First-principles data

Within ωB97M(2) with measured sublimation enthalpies, the reaction Mo(N(CH3)2)4(g) + 8 HCOOH(g) → Mo(s) + 16 CO(g) + 20 H2(g) + 2 N2(g) (remark: the same calculation in ωB97M-V missed its lab check) is found to have a ΔH(298 K) of reaction of 12.39 eV.
Within ωB97M(2) with measured sublimation enthalpies and rev-vdW-DF2's formation energy of the solid, the reaction Ti(N(CH3)2)4(g) + Si2Cl6(g) + H2(g) → TiSi2(s) + 4 CH3NCH2(g) + 6 HCl(g) (remark: the same calculation in ωB97M-V missed its lab check) is found to have a ΔH(298 K) of reaction of 8.29 eV.
Within ωB97M(2) with measured sublimation enthalpies and rev-vdW-DF2's formation energy of the solid, the reaction MoH2Cp2(g) + 2 SiH3N(CH3)2(g) → MoSi2(s) + 2 CH3NCH2(g) + 5 C2H2(g) + 5 H2(g) (remark: the same calculation in ωB97M-V missed its lab check) is found to have a ΔH(298 K) of reaction of 10.66 eV.
the reaction Ru(acac)3(g) + 3/2 CH3CH(CH3)OH(g) → Ru(s) + 3/2 CH3C(CH3)O(g) + 6 C2H4(g) + 3 CO2(g) (acac: acetylacetonate) was studied in ωB97M-V with measured sublimation enthalpies (remark: this method missed its lab check), where its ΔH(298 K) of reaction equals 3.01 eV.
the reaction Ni(iPr-dad)2(g) + 3 SiH2I2(g) → NiSi2(s) + 2 CH3CN(g) + SiI2(g) + 5 C2H2(g) + 2 HCN(g) + 8 H2(g) + 4 HI(g) (iPr-dad: 1,4-diisopropyl-1,4-diazabutadiene) was studied in ωB97M(2) with measured sublimation enthalpies and rev-vdW-DF2's formation energy of the solid (remark: the same calculation in ωB97M-V missed its lab check), where its ΔH(298 K) of reaction equals 19.38 eV.
Within ωB97M-V with measured sublimation enthalpies, the RhF₆/HCOOH process for Rh, RhF₆(g) + 3 HCOOH(g) → Rh(s) + 3 CO₂(g) + 6 HF(g) (remark: this method missed its lab check) is found to have a ΔH(298 K) of reaction of -10.77 eV.
Within ωB97M(2) with measured sublimation enthalpies and rev-vdW-DF2's formation energy of the solid, the reaction 7/2 [Al(N(CH3)2)3]2(g) + TiF4(g) → Al3Ti(s) + 4 Al(N(CH3)2)2F(g) + 13 CH3NCH2(g) + 13/2 H2(g) (remark: the same calculation in ωB97M-V missed its lab check) is found to have a ΔH(298 K) of reaction of 23.46 eV.
Within CCSD(T) with measured sublimation enthalpies, the reaction Ir(MeCp)(cod)(g) + 14 HCOOH(g) → Ir(s) + 28 CO(g) + 47/2 H2(g) (cod: 1,5-cyclooctadiene) is found to have a ΔH(298 K) of reaction of 20.51 eV.
the reaction 3 Ir(CH2CHCH2)3(g) + 10 SiH2I2(g) → Ir3Si5(s) + 5 SiI4(g) + 9 CH3CHCH2(g) + 11/2 H2(g) was studied in ωB97M(2) with measured sublimation enthalpies and rev-vdW-DF2's formation energy of the solid (remark: the same calculation in ωB97M-V missed its lab check), where its ΔH(298 K) of reaction equals -9.36 eV.
Within ωB97M-V with measured sublimation enthalpies and rev-vdW-DF2's formation energy of the solid, the reaction CoCp(CO)2(g) + 4 SiH3Cl(g) → CoSi2(s) + 2 SiCl2(g) + 5/2 C2H2(g) + 2 CO(g) + 6 H2(g) (remark: this method missed its lab check) is found to have a ΔH(298 K) of reaction of 5.69 eV.
the reaction 3 MoO2Cl2(g) + SiCl4(g) + 11 H2(g) → Mo3Si(s) + 10 HCl(g) + 6 H2O(g) was studied in ωB97M(2) with measured sublimation enthalpies and rev-vdW-DF2's formation energy of the solid (remark: the same calculation in ωB97M-V missed its lab check), where its ΔH(298 K) of reaction equals 1.09 eV.
Within ωB97M-V with measured sublimation enthalpies and rev-vdW-DF2's formation energy of the solid, the reaction Co(CH2CHCH2)(CO)3(g) + AlH(CH3)2(g) → CoAl(s) + 5/2 C2H2(g) + 3 CO(g) + 7/2 H2(g) (remark: this method missed its lab check) is found to have a ΔH(298 K) of reaction of 4.48 eV.
Within ωB97M-V with measured sublimation enthalpies and rev-vdW-DF2's formation energy of the solid, TaF₅(g) + 13/2 SiH₂I₂(g) → TaSi₂(s) + 5/4 SiF₄(g) + 13/4 SiI₄(g) + 13/2 H₂(g) (remark: this method missed its lab check) is found to have a ΔH(298 K) of reaction of -3.25 eV.
the reaction IrH(PF3)4(g) + SiHCl3(g) + 1/2 H2(g) → IrSi(s) + 4 PF3(g) + 3 HCl(g) was studied in CCSD(T) with measured sublimation enthalpies and rev-vdW-DF2's formation energy of the solid, where its ΔH(298 K) of reaction equals 3.36 eV.
Within ωB97M(2) with measured sublimation enthalpies and rev-vdW-DF2's formation energy of the solid, the reaction 3 Rh(CH2CHCH2)(CO)2(g) + 8 SiH2I2(g) → Rh3Si4(s) + 4 SiI4(g) + 3 CH3CHCH2(g) + 6 CO(g) + 13/2 H2(g) (remark: the same calculation in ωB97M-V missed its lab check) is found to have a ΔH(298 K) of reaction of -5.01 eV.
Within ωB97M-V with measured sublimation enthalpies and rev-vdW-DF2's formation energy of the solid, the reaction 2 Co(CH2CHCH2)(CO)3(g) + 1/2 Si2Cl6(g) + 5/2 H2(g) → Co2Si(s) + 3/2 CH3CHCH2(g) + 3/4 C2H4(g) + 6 CO(g) + 3 HCl(g) (remark: this method missed its lab check) is found to have a ΔH(298 K) of reaction of 0.27 eV.
the reaction Rh(C2H4)2Cp(g) + AlI3(g) + 1/2 H2(g) → RhAl(s) + CpH(g) + 2 C2H4(g) + 3/2 I2(g) was studied in ωB97M-V with measured sublimation enthalpies and rev-vdW-DF2's formation energy of the solid (remark: this method missed its lab check), where its ΔH(298 K) of reaction equals 0.68 eV.
the reaction [RuF5]2(g) + 11/2 SiH3N(CH3)2(g) → Ru2Si3(s) + 5/2 SiF4(g) + 11/2 CH3NCH2(g) + 11 H2(g) was studied in ωB97M(2) with measured sublimation enthalpies and rev-vdW-DF2's formation energy of the solid (remark: the same calculation in ωB97M-V missed its lab check), where its ΔH(298 K) of reaction equals -18.13 eV.
Within ωB97M(2) with measured sublimation enthalpies and rev-vdW-DF2's formation energy of the solid, the balanced reaction 4 IrF₆ + 11 SiH₃CH₃ → Ir₄Si₅ + 6 SiF₄ + 11 H₂ + 11 CH₄ (solid Ir₄Si₅, all other species gaseous) (remark: the same calculation in ωB97M-V missed its lab check) is found to have a ΔH(298 K) of reaction of -69.09 eV.
the reaction Nb(N(CH3)2)5(g) + 4 SiH3Cl(g) → NbSi2(s) + 5 CH3NCH2(g) + 2 SiCl2(g) + 17/2 H2(g) was studied in ωB97M(2) with measured sublimation enthalpies and rev-vdW-DF2's formation energy of the solid (remark: the same calculation in ωB97M-V missed its lab check), where its ΔH(298 K) of reaction equals 6.46 eV.
the reaction Pt(PF3)4(g) + SiH3CH3(g) → PtSi(s) + 4 PF3(g) + H2(g) + CH4(g) was studied in ωB97M-V with measured sublimation enthalpies and rev-vdW-DF2's formation energy of the solid (remark: this method missed its lab check), where its ΔH(298 K) of reaction equals -0.24 eV.
the reaction 2 Ni(tmeda)Cl2(g) + SiHCl3(g) + 3 H2(g) → Ni2Si(s) + 2 tmeda(g) + 7 HCl(g) (tmeda: tetramethylethylenediamine) was studied in ωB97M-V with measured sublimation enthalpies and rev-vdW-DF2's formation energy of the solid (remark: this method missed its lab check), where its ΔH(298 K) of reaction equals 2.97 eV.
Within ωB97M-V with measured sublimation enthalpies and rev-vdW-DF2's formation energy of the solid, the reaction 2 Ir(EtCp)(cod)(g) + 9 Al(CH3)3(g) → Ir2Al9(s) + 57/2 C2H4(g) + 9/2 H2(g) (cod: 1,5-cyclooctadiene) (remark: this method missed its lab check) is found to have a ΔH(298 K) of reaction of 13.70 eV.